Simulation summary

monoclinic Bi₂Au₄S (space group C2/m, #12) by r2SCAN+rVV10 → theoretical density 12.94 g/cm^3, E_compound − E_competing phases 49 meV per atom, energy of cohesion 3.41 eV atom⁻¹, total density of states (TDOS) at EF 0.27 per eV per atom
guanajuatite (bismuth triselenide) by r2SCAN+rVV10 → theoretical density 7.65 g/cm^3, E_compound − E_competing phases 11 meV per atom, energy of cohesion 3.07 eV atom⁻¹; vs expt.: Bi2Se3 (R-3m): density 7500 kg/m³, or 7.5 g/cm³, cohesive energy 2.62 eV per atom (heats of formation)
Mn4CuAl4Ge (space group P4/m) by r2SCAN meta-GGA → theoretical density 5.63 g/cm^3, E_compound − E_competing phases 39 meV per atom, energy of cohesion 3.74 eV atom⁻¹, total density of states (TDOS) at EF 0.28 per eV per atom
Ag2PdAl (space group P4/nmm) by r2SCAN meta-GGA → theoretical density 9.12 g/cm^3, E_compound − E_competing phases 129 meV per atom, energy of cohesion 3.69 eV atom⁻¹, total density of states (TDOS) at EF 0.30 per eV per atom
monoclinic Nb₂Sn₂O₅ (space group P2₁, #4) by r2SCAN+rVV10 → theoretical density 5.64 g/cm^3, E_compound − E_competing phases 65 meV per atom, energy of cohesion 6.07 eV atom⁻¹, total density of states (TDOS) at EF 0.04 per eV per atom
Na2OsF7 (space group P63mc) by r2SCAN meta-GGA → theoretical density 4.43 g/cm^3, E_compound − E_competing phases 31 meV per atom, energy of cohesion 4.08 eV atom⁻¹
monoclinic GeRu₂O₅ (space group P2₁, #4) by r2SCAN meta-GGA → theoretical density 7.12 g/cm^3, E_compound − E_competing phases 86 meV per atom, energy of cohesion 5.10 eV atom⁻¹, total density of states (TDOS) at EF 0.14 per eV per atom
tetragonal Fe₅Si₃ (space group I4₁/amd, #141) by r2SCAN meta-GGA → theoretical density 7.27 g/cm^3, E_compound − E_competing phases 46 meV per atom, energy of cohesion 4.87 eV atom⁻¹, total density of states (TDOS) at EF 0.39 per eV per atom; vs expt.: Fe5Si3 (Mn5Si3 type, P63/mcm): density 6.46 g/cm³
KClO3 (space group I-42m) by r2SCAN meta-GGA → theoretical density 2.31 g/cm^3, E_compound − E_competing phases 80 meV per atom, energy of cohesion 2.97 eV atom⁻¹; vs expt.: KClO3 (P21/m): density 2320 kg/m³ (298 K)
orthorhombic KrF₇Cl (space group P2₁2₁2₁, #19) by r2SCAN+rVV10 → theoretical density 3.02 g/cm^3, E_compound − E_competing phases 14 meV per atom, energy of cohesion 1.36 eV atom⁻¹
tetragonal Co₄CaN₄ (space group I4/m, #87) by r2SCAN meta-GGA → theoretical density 6.16 g/cm^3, E_compound − E_competing phases 138 meV per atom, energy of cohesion 4.56 eV atom⁻¹, total density of states (TDOS) at EF 0.55 per eV per atom
orthorhombic Bi₂Ni₄S (space group Cmcm, #63) by r2SCAN+rVV10 → theoretical density 9.15 g/cm^3, E_compound − E_competing phases 117 meV per atom, energy of cohesion 4.03 eV atom⁻¹, total density of states (TDOS) at EF 0.61 per eV per atom
monoclinic Co₃Bi₄IO₁₄ (space group Cm, #8) by r2SCAN+U → theoretical density 7.90 g/cm^3, E_compound − E_competing phases 87 meV per atom
orthorhombic Hf₂LaLiN₄ (space group Immm, #71), non-spin-polarized by r2SCAN meta-GGA → theoretical density 9.24 g/cm^3, energy of cohesion 6.26 eV atom⁻¹, total density of states (TDOS) at EF 0.104 per eV per atom
orthorhombic GeSe₂ (germanium diselenide) (space group Pmc2₁, #26), non-spin-polarized by r2SCAN+rVV10 → theoretical density 4.81 g/cm^3, energy of cohesion 3.42 eV atom⁻¹; vs expt.: GeSe2 (orthorhombic): density 4.345 g/cm³; GeSe2 (phase not stated): cohesive energy 3.14 eV per atom (heats of formation)
monoclinic NiCu₃Si₄O₁₂ (space group P2/m, #10) by r2SCAN+U → theoretical density 3.97 g/cm^3, E_compound − E_competing phases 46 meV per atom
cubic Rh₂FeLi (space group Fm3̄m, #225) by r2SCAN meta-GGA → theoretical density 8.84 g/cm^3, E_compound − E_competing phases 40 meV per atom, energy of cohesion 4.48 eV atom⁻¹, total density of states (TDOS) at EF 0.46 per eV per atom
Mn4Si (space group Pm-3m) by r2SCAN meta-GGA → theoretical density 4.53 g/cm^3, E_compound − E_competing phases 644 meV per atom, energy of cohesion 3.10 eV atom⁻¹, total density of states (TDOS) at EF 0.44 per eV per atom
CrRuP (space group Pnma) by r2SCAN meta-GGA → theoretical density 7.63 g/cm^3, E_compound − E_competing phases -143 meV per atom, energy of cohesion 5.02 eV atom⁻¹
monoclinic Sn₂VO₆B (space group P2₁/c, #14) by r2SCAN+rVV10 → theoretical density 4.64 g/cm^3, E_compound − E_competing phases 122 meV per atom, energy of cohesion 5.63 eV atom⁻¹
triclinic GaSiO₂ (space group P1, #1) by r2SCAN meta-GGA → theoretical density 3.36 g/cm^3, E_compound − E_competing phases 60 meV per atom, energy of cohesion 5.50 eV atom⁻¹, total density of states (TDOS) at EF 0.08 per eV per atom
triclinic Mn₄O₈H₃ (space group P1, #1) by r2SCAN+U → theoretical density 4.55 g/cm^3, E_compound − E_competing phases 27 meV per atom
tetragonal InScN₂ (space group P4/mmm, #123) by r2SCAN meta-GGA → theoretical density 6.47 g/cm^3, energy of cohesion 4.99 eV atom⁻¹
Ta12W12Os5Au3 (space group Im-3) by r2SCAN meta-GGA → theoretical density 18.65 g/cm^3, E_compound − E_competing phases 191 meV per atom, energy of cohesion 7.62 eV atom⁻¹, total density of states (TDOS) at EF 0.77 per eV per atom
tetragonal Cr₄Nb₂C₃ (space group P4mm, #99) by r2SCAN meta-GGA → theoretical density 6.73 g/cm^3, E_compound − E_competing phases 92 meV per atom, energy of cohesion 5.71 eV atom⁻¹, total density of states (TDOS) at EF 0.33 per eV per atom
hexagonal AlZn₂Ni (space group P6₃/mmc, #194) by r2SCAN meta-GGA → theoretical density 6.61 g/cm^3, energy of cohesion 3.07 eV atom⁻¹, total density of states (TDOS) at EF 0.23 per eV per atom
Bi4Se5 (space group P-3m1) by r2SCAN+rVV10 → theoretical density 7.90 g/cm^3, E_compound − E_competing phases 107 meV per atom, energy of cohesion 2.93 eV atom⁻¹, total density of states (TDOS) at EF 0.37 per eV per atom
tetragonal InTi₂C₂ (space group I4/mmm, #139) by r2SCAN meta-GGA → theoretical density 6.15 g/cm^3, energy of cohesion 5.88 eV atom⁻¹, total density of states (TDOS) at EF 0.293 per eV per atom
tetragonal Fe₁₇Cs₁₃O₃₂ (space group I4̄, #82) by r2SCAN+U → theoretical density 4.65 g/cm^3
HgCd2BeTe4 (space group P21) by r2SCAN+rVV10 → theoretical density 6.32 g/cm^3, E_compound − E_competing phases 26 meV per atom, energy of cohesion 2.55 eV atom⁻¹
tetragonal ruthenium sesquisilicide, non-spin-polarized by r2SCAN meta-GGA → theoretical density 6.92 g/cm^3, energy of cohesion 5.92 eV atom⁻¹; vs expt.: Ru2Si3 (tetragonal, P-4c2): density 6.96 g/cm³ (300 K)
Sn7Ge3 (space group Imm2) by r2SCAN meta-GGA → theoretical density 5.55 g/cm^3, E_compound − E_competing phases 33 meV per atom, energy of cohesion 3.41 eV atom⁻¹, total density of states (TDOS) at EF 0.02 per eV per atom